Computed values

According to rSCAN, Y2ScAg3S6 (P31m) (remark: doubtful: it includes the strain energy of another functional's geometry) has a ΔE_mix vs. P3m1 YAgS2 and P3m1 ScAgS2 of 7.156 meV atom⁻¹.